First-principles data

| Formula | Symmetry | System | Theory | Remark | Static dielectric constant |
|---|---|---|---|---|---|
| Ge$_{2}$N$_{8}$Si$_{3}$Sn | C2/m, monoclinic | uniaxial [100] strain of +2.4% | DFT (PBEsol) | doubtful | 17 |